DFT results

YNiCu [Pmma], +2% isotropic strain within the (100) plane
functional: DFT-HSE06
density of states within about 0.2 eV of the Fermi level: 0.456 states/eV per atom
energy relative to the unstrained cell: 4.479 meV/atom
mean in-plane stress, positive in tension: 2.024 GPa

WRhCoCu [F-43m], in the NbRhCoCu lattice
functional: r2SCAN-L
density of states within about 0.2 eV of the Fermi level: 0.627 states/eV per atom
mean Fermi velocity: 2.333 10⁵ m/s
spin polarisation near the Fermi level: 76.89 %
largest spin moment on one atom: 1.109 μB

CoIr2Ge4 [C2/m]
functional: DFT-PBEsol
density of states within about 0.2 eV of the Fermi level: 0.393 states/eV per atom
spin polarisation near the Fermi level: -10.11 %
largest spin moment on one atom: 0.412 μB

CsCl-type PbTe, under 3 GPa
functional: BEEF-vdW
density of states within about 0.2 eV of the Fermi level: 0.617 states/eV per atom
mean Fermi velocity: 6.057 10⁵ m/s